Computed values

* bare Pt(111) surface, surface Pt atom (bonded to 9 Pt, and to Si of the adsorbate; 0.2 Å above the adsorbate-free surface's top heavy atom; one of 4 alike) beside reacted Si2Cl6 (split into Cl3Si (on Pt), Cl2Si (on Pt) and Cl (on Pt)), coverage 0.94 per nm²: r2SCAN+rVV10 (remark: other products may be lower) d_min(Pt–Pt) 2.72 Å, longest Pt–Pt bond length 2.93 Å, Pt–Si bond length to the adsorbate 2.29 Å
* a-Ga-Zn-O (cation ratio Ga:Zn = 1:2), O atom (neighbours Zn at 1.92 Å (which has 3 O), Zn at 1.95 Å (4 O), Zn at 1.97 Å (4 O), Zn at 2.10 Å (4 O); 2.84 Å from the defect) at an O vacancy holding one H (charge 0; as H on metal; the missing O was bonded to 4 Zn; nearest metals Zn at 1.5 Å, Zn at 1.6 Å, Zn at 1.8 Å, Zn at 2.4 Å and Zn at 3.5 Å): HSE06 on r2SCAN geometries (remark: a learned potential made the glass; this form is never the stable one in HSE06) spin-up minus spin-down s-electron count in the atomic PAW sphere 0.005 electrons, atomic p spin population (PAW sphere) 0.053 electrons